Computed values

At the r2SCAN level, trigonal Zn2Cu2MgLa [P-3m1, trigonal] shows a mean Bader charge (La) of 1.48 e, a mean Bader charge (Mg) of 1.55 e, a mean Bader charge (Cu) of -0.90 e and a mean Bader charge (Zn) of -0.62 e. At the r2SCAN level, TaV2Ru [F-43m] shows a mean Bader charge (Ta) of 0.58 e, a mean Bader charge (V) of 0.59 e and a mean Bader charge (Ru) of -1.77 e. According to r2SCAN, orthorhombic CuLuCaSe2S [Cmcm, orthorhombic] has a mean Bader charge (Ca) of 1.54 e, a mean Bader charge (Lu) of 1.91 e, a mean Bader charge (Cu) of 0.33 e, a mean Bader charge (Se) of -1.24 e and a mean Bader charge (S) of -1.30 e. According to r2SCAN, Pd8In2S [P4/mmm] has a mean Bader charge (Pd) of -0.16 e, a mean Bader charge (In) of 0.86 e and a mean Bader charge (S) of -0.41 e. At the r2SCAN level, monoclinic GaCu5 [C2/m, monoclinic] shows a mean Bader charge (Cu) of -0.05 e and a mean Bader charge (Ga) of 0.26 e. At the r2SCAN level, monoclinic Zn3Mg9Y [C2/m, monoclinic] shows a mean Bader charge (Y) of 1.31 e, a mean Bader charge (Mg) of 1.07 e and a mean Bader charge (Zn) of -3.47 e. According to r2SCAN, monoclinic Pd5Te7 [C2/m, monoclinic] has a mean Bader charge (Pd) of -0.13 e and a mean Bader charge (Te) of 0.09 e. At the r2SCAN level, tetragonal Al2IrTa [P4/mmm, tetragonal] shows a mean Bader charge (Ta) of -0.28 e, a mean Bader charge (Ir) of -2.76 e and a mean Bader charge (Al) of 1.52 e. According to r2SCAN, Cs5TlPb8 [R-3m] has a mean Bader charge (Cs) of 0.70 e, a mean Bader charge (Tl) of -0.21 e and a mean Bader charge (Pb) of -0.41 e. According to r2SCAN, cubic SnAgAu2 [Fm-3m, cubic] has a mean Bader charge (Au) of -0.47 e, a mean Bader charge (Ag) of 0.23 e and a mean Bader charge (Sn) of 0.72 e. At the r²SCAN+U level, Li3MnV(PO4)3 [P-1] shows a mean Bader charge (Li) of 0.91 e, a mean Bader charge (Mn) of 1.62 e, a mean Bader charge (V) of 2.33 e, a mean Bader charge (P) of 3.88 e and a mean Bader charge (O) of -1.53 e. According to r²SCAN+rVV10, triclinic C16H11Cl2NOS [P-1, triclinic] has a mean Bader charge (C) of 0.10 e, a mean Bader charge (H) of 0.11 e, a mean Bader charge (O) of -1.23 e, a mean Bader charge (N) of -1.34 e, a mean Bader charge (S) of 0.17 e and a mean Bader charge (Cl) of -0.24 e.